Within r2SCAN meta-GGA, an O atom (bonded to 3 Ga; 3.94 Å from the defect) at an O vacancy (charge +2; the missing O was bonded to 3 Ga; nearest metals Ga at 2.0 Å, Ga at 2.1 Å, Ga at 2.2 Å, In at 3.2 Å and Ga at 3.7 Å) in amorphous In-Ga mixed oxide with a molar In-to-Ga ratio of 1:2 (remark: such values missed their lab check; a learned potential made the glass; includes a lasting rearrangement of the glass) is found to have a ¹⁷O NMR quadrupolar coupling parameter C_Q of 5.14 MHz and an EFG asymmetry parameter η of 0.38.